DFT results

When Al2GaP3 (C222, no. 21) is calculated with DFT (r2SCAN), the computed lowest direct band-gap energy E_dir is 1.948 eV.